Calculated properties

| compound | symmetry | case | functional | remark | result |
|---|---|---|---|---|---|
| Sc2Co3In | #194 | - | r²SCAN | doubtful | volume per atom 15.9 Å³ per atom |
| Ir7Rh2 | #162 | - | PET-MAD-S 1.6 (machine-learned potential) | - | volume per atom 14.2 Å³ per atom |
| Hf3S2Se2Te2 | #5 | atomically thin sheet, 2-layer-thick film | rev-vdW-DF2 | - | ionization potential 5.41 eV |
| AuInO2 | #166 | - | HSE06 | - | computed E_gap 1.05 eV |
| BaSbAs(11-20) surface | #156 | thickness t = 7.2 Å | LDA | - | WF 3.42 eV |
| ilmenite-type sodium manganese trichloride(10-11) surface | - | thickness t = 5.4 Å | PBEsol | - | surface energy per unit area 0.23 J/m² |
| Co2NiCuAl4 | Amm2 | neutral Cu-on-Ni antisite, 32-atom cell | r2SCAN+rVV10 | - | DOS near EF (about ±0.4 eV) 0.440 states/eV per atom |
| Sc3InAl2N6 | C2/m | neutral Sc vacancy (site 2 of 2), 36-atom cell | PBEsol | doubtful: the moment doesn't fit the electron count, so bands are partly filled on this k-mesh | computed maximum gap around the Fermi energy 1.343 eV; computed E_gap (HOMO-LUMO) 0.000 eV |